Compound	Case	Functional	⟨S**2⟩ at r = 2.2 Å	⟨S**2⟩ at r = 2.4 Å
isolated neutral C–Ne diatomic system	lowest-energy state found, separate α and β spatial orbitals	scalar-relativistic r2SCAN	2.01	2.01